β-Si3N4 (0001) slab with 6.0 surface NH2 and 6.0 surface NH per square nanometer, etch step (*N)2SiF2 + NH3(g) → (*N)SiF2(NH2) + *NH (NH3 breaking the Si-N back bond; once the site has reacted with 1 HF; the site also has a dative bond to *NH2), 1.50 nm² cell / ωB97M-V//r2SCAN+rVV10 (remark: not checked against measurements; other bonds change too) / ΔE_rxn (separated reactants → product) -0.64 eV / reaction energy relative to the separated reactants, at the most favorable site found -0.69 eV
model SiOCH: methylated a-SiO2, 2.8 Si-CH3 nm⁻², 1.4 OH nm⁻², reaction AcOH → OAc* + H* (by O-H scission, opening one of the surface's Si-O bonds; AcOH = acetic acid), 1.45 nm² cell / HSE06-D3(BJ)//r2SCAN+rVV10 (remark: not checked against measurements; one patch of a glass that a learned potential made; the slab may have a lower form) / reaction energy from the separated reactants to the adsorbed products 0.01 eV
the reaction CCCCC* → CCCC* + C* on Al/Co-terminated CoAl(110) / rev-vdW-DF2 (remark: not checked against measurements) / energy change of the surface reaction, each species adsorbed on its own -0.18 eV
Ta(CH3)2Cl* → Ta(CH3)2* + Cl* on the Al-terminated Al3Ta(110) surface / optB88-vdW//rev-vdW-DF2 (remark: this method puts whole depositions too far uphill) / energy change of the surface reaction, each species adsorbed on its own 0.20 eV
hydroxylated monoclinic ZrO2(-111), with 4.5 bridging OH per nm², reaction O-[C3H9Si]* + Hf(NMe2)4 → O-Hf(NMe2)3* + [C3H9Si]NMe2 (Hf(NMe2)4 = tetrakis(dimethylamido)hafnium) at a full inhibitor layer of (dimethylamino)trimethylsilane (bound by SiMe3(NMe2) + H* → SiC3H9* + C2H7N; 3.0 per nm²), less one molecule per cell,, 1.33 nm² cell / rev-vdW-DF2//r2SCAN+rVV10 (remark: not checked against measurements; the separated products may be too high) / energy of the separated products relative to the separated reactants -0.41 eV
surface reaction PH3* → PH2* + H* on the Si-terminated PtSi(011) surface (axes b < a < c) / rev-vdW-DF2 (remark: not checked against measurements) / energy change of the surface reaction, each species adsorbed on its own -0.89 eV
loss of Cl from Al(CH3CH(CH2)CH3)Cl* to form Al(CH3CH(CH2)CH3)* and Cl* on the mixed Al/Ni termination of NiAl(110) / rev-vdW-DF2 (remark: this method puts whole depositions too far uphill) / energy change of the surface reaction, each species adsorbed on its own 0.43 eV
the reaction RuCl2(CO)3* + H* → RuCl(CO)3* + HCl* on Ru(0001) / rev-vdW-DF2 (remark: this method puts whole depositions too far uphill) / energy change of the surface reaction, each species adsorbed on its own 1.11 eV
the reaction Al(CH3)2Br* → Al(CH3)2* + Br* on Al-terminated Al3Ti(110) / RPBE//rev-vdW-DF2 (remark: this method puts whole depositions too far uphill; an adsorbate has partly split) / energy change of the surface reaction, each species adsorbed on its own -0.16 eV
clean TiN(100), reaction Ru(chd)(CO)3 → Ru(chd)(CO)2* + CO* (Ru(chd)(CO)3 = tricarbonyl(1,3-cyclohexadiene)ruthenium) at a full inhibitor layer of bis(dimethylamino)dimethylsilane (bound by SiMe2(NMe2)2 → SiC4H12N* + C2H6N*; 1.1 per nm²), less one molecule per cell,, 1.78 nm² cell / rev-vdW-DF2//r2SCAN+rVV10 (remark: not checked against measurements) / reaction energy from the separated reactants to the adsorbed products -0.14 eV
reaction Mo(Cp)* → Mo* + (Cp)* on Mo/N-terminated β-Mo2N(001) / r2SCAN+rVV10//rev-vdW-DF2 (remark: this method puts whole depositions too far uphill) / energy change of the surface reaction, each species adsorbed on its own 1.05 eV
Si(100)-(2×1), with one H on each dimer atom, reaction Si-H* + SiH3(NSi2H6) → Si-NSi2H6* + SiH4, 1.18 nm² cell / r2SCAN+rVV10 (remark: not checked against measurements) / reaction energy from the separated reactants to the adsorbed products -0.28 eV / energy of the separated products relative to the separated reactants -0.13 eV / by-product desorption energy 0.15 eV
CHNH* → HCN* + H* on the Si-terminated Mo3Si(110) surface / optB88-vdW//rev-vdW-DF2 (remark: not checked against measurements) / energy change of the surface reaction, each species adsorbed on its own 0.38 eV
reaction Cu(P(CH3)3)(Cp)* + H* → Cu(P(CH3)3)* + CpH* on Al-terminated θ-CuAl2(001) / optB88-vdW//rev-vdW-DF2 (remark: this method puts whole depositions too far uphill) / energy change of the surface reaction, each species adsorbed on its own -1.19 eV
clean (001) surface of C54-TiSi2, reaction EtOH → OEt* + H* (by O-H scission; EtOH = ethanol), 1.57 nm² cell / optB88-vdW//r2SCAN+rVV10 (remark: not checked against measurements; other bonds change too; the slab has a lower form) / reaction energy from the separated reactants to the adsorbed products -1.98 eV
amorphous Al2O3, reaction Al-O + CH3OH → Al-OCH3 + H-O of one molecule with one Al-O bond, at one 1.77 Å bond picked as typical, with the attacked Al bonded to 5 O, and the leaving O to 3 Al at angles of 127° and 130° to the bond / rev-vdW-DF2 on r2SCAN+rVV10 geometries (remark: the same calculation in r2SCAN+rVV10 missed its lab check on reaction energies; a learned potential made the glass; other bonds change too; the search is unsure in glasses with a metal; the molecule splits at another bond first) / ΔE_rxn (vs. free molecule + empty glass, negative = favourable) 2.33 eV
elementary step CH3CCH* → CH3C* + CH* on RhAl(110) with mixed Al/Rh termination / optB88-vdW//rev-vdW-DF2 (remark: not checked against measurements) / energy change of the surface reaction, each species adsorbed on its own 1.41 eV
dissociation of adsorbed SiBr3CH3 into adsorbed SiBr3 and CH3 on the Si-terminated NbSi2(10-12) surface / r2SCAN+rVV10//rev-vdW-DF2 (remark: not checked against measurements) / energy change of the surface reaction, each species adsorbed on its own -0.78 eV
loss of one H atom from adsorbed HCN to the Co/Si-terminated CoSi2(110) surface, leaving CN* and H* / RPBE//rev-vdW-DF2 (remark: not checked against measurements) / energy change of the surface reaction, each species adsorbed on its own 0.41 eV
a-SiOₓ (x = 1.75, Si40O70 model), reaction Si-O + NH3 → Si-NH2 + H-O of one molecule with one Si-O bond, at one 1.63 Å bond picked as typical, with the attacked Si bonded to 3 O and 1 Si, and the leaving O to 2 Si at an angle of 147° to the bond / PBE0-D3(BJ) on r2SCAN+rVV10 geometries (remark: the same calculation in r2SCAN+rVV10 missed its lab check on reaction energies; the glass is a bond-switching model; other bonds change too; the attacked bond doesn't fully break) / ΔE_rxn (vs. free molecule + empty glass, negative = favourable) 1.03 eV
decomposition of surface-bound CCCC to 2 surface-bound C2 fragments on the Mo(321) facet / optB88-vdW//rev-vdW-DF2 (remark: not checked against measurements) / energy change of the surface reaction, each species adsorbed on its own -1.10 eV
La2Si2O7 with an amorphous structure, reaction La-O + H2O → La-OH + H-O of one molecule with one La-O bond, at one 2.64 Å bond picked as typical, with the attacked La bonded to 8 O, and the leaving O to 1 Si and 3 La at angles of 94°, 98° and 113° to the bond / PBE0-D3(BJ) on r2SCAN+rVV10 geometries (remark: the same calculation in r2SCAN+rVV10 missed its lab check on reaction energies; a learned potential made the glass; other bonds change too; the search is unsure in glasses with a metal; the attacked bond doesn't fully break) / ΔE_rxn (vs. free molecule + empty glass, negative = favourable) -0.23 eV
the reaction CCHCHCHCCHO* → CCHCHCHC* + HCO* on Ir(211) / rev-vdW-DF2 (remark: not checked against measurements) / energy change of the surface reaction, each species adsorbed on its own -0.65 eV
bare W(110) surface, reaction Ti(NMe2)4 → Ti(NMe2)3* + NMe2* (Ti(NMe2)4 = tetrakis(dimethylamido)titanium), 1.13 nm² cell / optB88-vdW//r2SCAN+rVV10 (remark: not checked against measurements) / reaction energy from the separated reactants to the adsorbed products -2.91 eV